Formula, Space group, Case, Theory, Remark, Result
interstitial O near the interface of amorphous Al2O3 on amorphous In3GaZn2O8, -, "2.6 Å into the amorphous In3GaZn2O8 from interface 2, bonded to 1 O + 1 Zn at charge +1, bonded to 1 Ga + 1 In + 1 Zn at charge -2", TASK, one site in one model; a metastable level in HSE06; the glass itself may hold the carrier; its depth differs with its charge; the same calculation in HSE06 missed its lab check, transition level above valence band of amorphous In3GaZn2O8 (0/-1) 0.48 eV; transition level above valence band of amorphous In3GaZn2O8 (-1/-2) 0.48 eV
a single Ge adatom on Zn(0001), -, -, transition-state theory on r2SCAN+rVV10, this method missed its lab check on barriers, rate per path of hopping in the easiest direction (25 °C) 3.1e+10 s⁻¹; rate per path of hopping in the easiest direction (100 °C) 7.6e+10 s⁻¹
Ag atom dissolved interstitially in amorphous Ga₂O₃, -, "charge +1, Fermi level at mid-gap, mean over cells' lowest sites", r²SCAN, not checked against measurements; a learned potential made the glass, solution energy (against bulk Ag) -0.02 eV; solution energy (against a free Ag atom) -2.89 eV
alpha-Al2O3, R-3c, "Ca on Al's site next to F on O's site, charge -1, spin 1/2, about C1 symmetry, nucleus: F with 1 Al at 1.72 Å and 1 Ca at 2.09 Å, part of the defect, 2.66 Å from the atom with the most spin", r2SCAN on HSE06 geometries, this charge is never the stable one; in a test radical the isotropic part was over 25% off the all-electron value, isotropic ¹⁹F hyperfine coupling a 967 MHz; axial ¹⁹F hyperfine coupling b (A∥ = a + 2b) 124 MHz
a-InGaZnO (In:Ga:Zn = 1:3:6), -, "O atom (bonded to 1 Ga and 2 Zn; 3.29 Å from the defect) at an O vacancy holding one H (charge +1; as H on metal; the missing O was bonded to 4 Zn; nearest metals Zn at 2.0 Å, Zn at 2.0 Å, Zn at 2.9 Å, Zn at 2.9 Å and Zn at 3.3 Å)", r²SCAN, such values missed their lab check; a learned potential made the glass, quadrupole coupling C_Q of ¹⁷O 3.28 MHz; field-gradient asymmetry η 0.22
"Pd-substituted tetragonal WSi₂(112) (Si-terminated, one Si → Pd, site depth 0.5 Å)", -, -, rev-vdW-DF2, -, height of Pd above the clean surface's top atoms -0.10 Å; displacement of Pd from the lattice site 0.43 Å; distance from Pd to the nearest Si 2.39 Å; distance from Pd to the nearest W 2.80 Å; Bader charge of Pd -0.62 e; largest displacement of a host atom 0.34 Å
cubic diamond (C), -, "Fe on a lattice site, charge +1, spin 1/2, about D2d symmetry, nucleus: Fe with 4 C at 1.75 Å, part of the defect and with the most spin", r2SCAN on HSE06 geometries, -, net spin on the atom (in its Voronoi cell) 1.076 electrons
a-InGaZnO (In:Ga:Zn = 2:3:1), -, "O atom (bonded to 1 In, 1 Ga and 2 Zn; 2.91 Å from the defect) at an O vacancy (charge 0; the missing O was bonded to 2 Ga and 1 Zn; nearest metals Ga at 0.9 Å, Ga at 2.0 Å, Zn at 2.2 Å, Zn at 2.9 Å and Ga at 3.2 Å)", r²SCAN, such values missed their lab check; a learned potential made the glass; includes a lasting rearrangement of the glass, quadrupole coupling C_Q of ¹⁷O 2.87 MHz; field-gradient asymmetry η 0.76
clean Rh(111) single-crystal surface, -, "ordered monolayer of the phosphonic acid C8H19O3P (R-PO(OH)2 → RPO3* + H2, R = octyl), 4.6 molecules per nm², 2 per cell", optB88-vdW on rev-vdW-DF2 geometries, this kind of calculation missed its lab check; such changes were mostly too negative; noisy by about 0.05 eV, change in work function on coating -1.10 eV
polar orthorhombic (Pca21) ZrO2 with Ge on 3.12% of the cation sites and Ti on 3.12% of the cation sites, -, "stress-free, one quasi-random Zr30GeTiO64 cell, lowest unconstrained path found for polarization reversal in 32 formula units", r²SCAN, not checked against measurements, switching barrier 10.3 meV per formula unit
"breaking of the Sc-O bond in a cluster model of Sc₂O₃, Sc(OH)₂(H₂O)-OSc(OH)₂(H₂O), on reaction with HF₂⁻ in the aqueous phase", -, "3 further explicit waters, etchant at 1 mol/L, a path on which the metal first binds the new group", ωB97M-V/C-PCM//B3LYP-D4, "this method missed its lab check; includes the metal's uptake of water; the metal may hold too few waters; forms with a further bridge, which can be much lower, were left out", "Gibbs energy of the reactant complex relative to the separated reactants (25 °C) -102.7 kJ/mol; Gibbs energy of the first transition state relative to the separated reactants (Sc-F forms, 25 °C) -76.9 kJ/mol; Gibbs energy of the third transition state relative to the separated reactants (Sc-O breaks, 25 °C) -122.1 kJ/mol"
fluorinated (-111) facet of m-HfO₂ carrying 18.3 F per square nanometre, -, "reaction Hf(py)* + pyridine(g) → Hf(py)2* (py = pyridine) at a top Hf atom (originally bonded to 6 F; already out on the surface, 6.3 Å from its lattice site), in a rebuilt form of the surface, 1.31 nm² cell", rev-vdW-DF2//r2SCAN+rVV10, "not checked against measurements; crowded by its periodic images; the surface has many rebuilt forms, and lower ones may exist; the surface is metastable, as it has a lower form", reaction energy of the ligand's uptake -1.67 eV
hydroxylated m-HfO₂(-111) with 2.3 terminal and 2.3 bridging OH per nm², -, "reaction O-SiH3* + H2O → O-SiH2(OH)* + H2 (co-reactant's ligand exchange; following O-H* + SiH3(NiPr2) → O-SiH3* + HNiPr2; the grafted Si is bonded to two O of the surface), 1.31 nm² cell", transition-state theory on HSE06-D3(BJ)//r2SCAN+rVV10, r2SCAN+rVV10 missed its lab check on barriers; a higher saddle may lie on the way; the barrier may be largely the molecule's release from another site, "log10 of the rate of crossing the barrier in s⁻¹ (from the gas at 1 Torr, per free site, 300 °C) 3.3; log10 of the rate of crossing the barrier in s⁻¹ (from the gas at 1 Torr, per free site, 400 °C) 3.2; log10 of the rate constant of crossing the barrier in s⁻¹ (from the adsorbed state, 100 °C) -1.7; log10 of the rate constant of crossing the barrier in s⁻¹ (from the adsorbed state, 200 °C) 1.5; log10 of the rate constant of crossing the barrier in s⁻¹ (from the adsorbed state, 300 °C) 3.6; log10 of the rate constant of crossing the barrier in s⁻¹ (from the adsorbed state, 400 °C) 5.0"
reaction Ni(CH2CHCH2)(Cp)* → Ni(CH2CHCH)(Cp)* + H* on Ni/Si-terminated NiSi(111) precovered with 1.7 CH2CHCH2 per nm², -, 1.16 nm² cell, rev-vdW-DF2, this method missed its lab check on clean surfaces' barriers, activation barrier from the adsorbed reactant 1.13 eV; energy of the transition state relative to the gas-phase reactant -0.73 eV
bare bixbyite In2O3(111), -, "recoil ejection of In from the surface, kick 25° from the outward normal at a random open azimuth to the In atom, which has 5 In-O bonds to the surface and lies 0.87 Å below the highest atom, 1.78 nm² cell at 0 K", HSE06 on r2SCAN geometries, not checked against measurements, frozen-atom removal energy (to take neutral In far away with every atom frozen) 11.83 eV
the aqueous cleavage of the Ge-H bond of Ge(GeH3)3-H (a cluster model of germanium) by HF2⁻ with NH4⁺, -, "3 further explicit waters, etchant at 1 mol/L, its parts already together, direct path with no adduct", LC-ωPBE-D3(BJ)/SMD//B3LYP-D4, this method missed its lab check; the change with temperature is unreliable; ωB97M-V's barriers for Ge and SiGe are far above those from measured etch rates, "log10 of the Eyring rate per bond in s⁻¹ (80 °C, 1 mol/L of preassociated etchant) -8.6"
β-Si₃N₄, P6₃/m, "Re at the Si position, charge 0, spin 1/2, about Cs symmetry, nucleus: Re with 5 N at 1.89 to 2.58 Å, part of the defect and with the most spin", PBEsol on HSE06 geometries, -, net spin on the atom (in its Voronoi cell) 0.635 electrons
a layer of atomic O on the Si/Ti-terminated TiSi(210) surface, -, "axes b < c < a, 5.1 O atoms/nm²", rev-vdW-DF2, this method missed its lab check on pure metals, "mean adsorption energy per O atom (O taken from gaseous H2O minus H2, negative if exothermic) -1.56 eV"
"Mo on an interfacial Si site (coincidence interface, Si-terminated CoSi₂(111) / N-terminated WC-type TaN(0001))", -, "one solute atom per 0.86 nm², matched at 7:12 surface cells, rotated by 10.9°, TaN strained by -2.2% and -2.2%", GGA-PBEsol, "the same calculation in r2SCAN missed its lab check; an idealized interface, with no sites tried inside the TaN; a lower structure may exist; the clean interface may be only metastable; the conductor would break within itself first; the fracture surfaces are metastable", Rice-Wang change in the work of separation per solute atom (negative if embrittling) (solute on the TaN fracture surface) 0.22 eV
an O vacancy with added 2 H near the interface of amorphous SiO2 on amorphous InGaZnO4, -, 3.1 Å into the amorphous InGaZnO4 from interface 2, HSE, one site in one model; not checked against measurements, binding energy (positive if bound) relative to 2 free H atoms (Fermi level at the CBM of amorphous InGaZnO4) 5.14 eV
(101) surface of α-cristobalite SiO₂ with 4.9 Q³ silanols/nm², -, "those unreacted O-H bonds that were held in place (4 per cell) around the step O-SiMe3* + AlMe2(OiPr) → O-AlMe(OiPr)* + SiMe4 (earlier: SiMe3(NMe2) binds at O-H and loses NMe2 as HNMe2), 1.6 nm² cell", finite-field PBEsol, not checked against measurements; the product may have lower forms; each bond is taken as a local mode, "summed infrared intensity of their stretches (after the step, field normal to the surface) 18 km/mol"
a-InGaZnO (In:Ga:Zn = 2:1:2), -, "In atom (bonded to 4 O at 2.04 to 2.15 Å), defect-free, quenched sample 7", r²SCAN, "such values missed their lab check, which had only other elements; a learned potential made the glass", quadrupole coupling C_Q of ¹¹⁵In 260 MHz; field-gradient asymmetry η 0.76
the reaction Al(CH3)F* → Al(CH3)* + F* on Al-terminated NiAl(100), -, -, harmonic transition-state theory on r2SCAN+rVV10//rev-vdW-DF2, the same calculation in rev-vdW-DF2 missed its lab check on barriers, "log10 of the forward rate constant in s⁻¹ (200 °C) 7.6; log10 of the forward rate constant in s⁻¹ (300 °C) 8.5; log10 of the forward rate constant in s⁻¹ (400 °C) 9.2; log10 of the backward rate constant in s⁻¹ (300 °C, per site at unit coverages) 4.9"
borosilicate glass with an atomic ratio B:Si = 4:15 (modeled as Si₃₀B₈O₇₂), -, "one HF molecule, at one cell's lowest site, centred 2.53 Å from the nearest atom of the undisturbed glass, closest contact H to O 1.62 Å", rev-vdW-DF2 on r2SCAN+rVV10 geometries, not checked against measurements; the glass is a bond-switching model, "solution energy (from the free gas, negative if bound) -0.51 eV"
Ce-doped antipolar orthorhombic Pbca Hf₀.₅Zr₀.₅O₂ with 6.25% of the cation sites occupied by Ce, -, "clamped to the polar phase's (001) plane at +3% biaxial strain, in its own lowest orientation, one quasi-random Hf15Zr15Ce2O64 cell", GGA-PBEsol, not checked against measurements, energy relative to the polar Pca21 film -17.5 meV per formula unit
a-InZnO (In:Zn = 5:1), -, "In atom (bonded to 6 O; 3.72 Å from the defect) at an O vacancy (charge 0; the missing O was bonded to 2 In and 1 Zn; nearest metals Zn at 1.7 Å, In at 2.1 Å, In at 2.5 Å, Zn at 2.7 Å and In at 3.0 Å)", r²SCAN, "such values missed their lab check, which had only other elements; a learned potential made the glass; it may ionize in a larger cell", quadrupole coupling C_Q of ¹¹⁵In 226 MHz; field-gradient asymmetry η 0.41
gaseous PH(SiH3), -, name: hydrido(silyl)phosphorus, G0W0@ωB97X-D3(BJ)//ωB97X-D3(BJ), not checked against measurements, "binding energy of occupied level 1 (counted from the highest, with levels of like energy grouped) 9.6 eV; binding energy of occupied level 2 (counted from the highest, with levels of like energy grouped) 10.2 eV; binding energy of occupied level 3 (counted from the highest, with levels of like energy grouped) 10.6 eV; binding energy of occupied level 4 (counted from the highest, with levels of like energy grouped) 12.2 eV; binding energy of occupied level 5 (counted from the highest, with levels of like energy grouped) 12.8 eV; binding energy of occupied level 6 (counted from the highest, with levels of like energy grouped) 13.1 eV"
Pca2₁ HfO₂ with Y on 12.5% and Mo on 6.25% of the cation sites, -, "stress-free, one quasi-random Hf26Y4Mo2O64 cell", r2SCAN+rVV10, -, density 9.528 g/cm³; effective polar phonon frequency 296 cm-1
the reaction TaH3(NH3)Cp2* → TaH3Cp2* + NH3* on N-terminated ε-TaN(10-11), -, -, r2SCAN+rVV10//rev-vdW-DF2, "this method puts whole depositions too far uphill; an adsorbate's ring lies on the surface, and has nearly left its metal", reaction energy (each species adsorbed separately) -1.65 eV
ZrSiO₄, I4₁/amd, Au at the Zr position, DD-RSH-CAM, -, zero phonon line (electron capture at charge -1) 4.90 eV; relaxation energy (electron capture at charge -1) 1.37 eV; mean phonon energy (electron capture at charge -1) 85 meV; lower bound on the Huang Rhys factor (electron capture at charge -1) 16.3; classical barrier to nonradiative capture (electron capture at charge -1) 2.26 eV; emission peak if radiative (electron capture at charge -1) 3.53 eV
H-covered 3C-SiC(001)-2×1, -, "neutral B atom on Si's site, 1.52 nm² cell", HSE06-D3(BJ)//r2SCAN+rVV10, r2SCAN+rVV10 missed its lab check; a carrier lies partly on the slab's underside; includes a rearrangement of the surface; its electronic state is in doubt; may include the trapping of the dopant's carrier, segregation energy from the ninth atomic layer to the third atomic layer (under a dimer row) (negative if favourable) -0.32 eV
Ni₃Al, Pm-3m, "atomic site-swapping disorder, long-range order parameter 0.49, where 1 is ordered and 0 random, begun with parallel moments, atoms at rest, averaged over directions, two spin channels in parallel", r2SCAN + Kubo-Greenwood on PBEsol geometries, "not checked against measurements; spin mixing could raise it; spin-orbit coupling, which is left out, would probably raise it; any ferromagnetism of this host is weak, and may not be real; this functional tends to overestimate metals' moments", residual resistivity 61.1 μΩ cm